Calculated properties

| Compound | Symmetry | Case | measured | Theory | Result |
|---|---|---|---|---|---|
| zinc-blende AlP | F-43m, cubic | - | smallest direct gap = 3.63 eV (zincblende, at zone centre, extrapolated to 0 K) | r²SCAN+D3(BJ) | theoretical smallest direct gap 4.055 eV |
| hexagonal Au1 Ga1 Sc1 | P6<sub>3</sub>mc, hexagonal | (0001)-plane biaxial strain: -1.6% | - | GGA-PBE | density of states within about 0.2 eV of the Fermi level 0.690 states/eV per atom; energy relative to the unstrained cell 7.018 meV/atom; mean in-plane stress, positive in tension -3.787 GPa |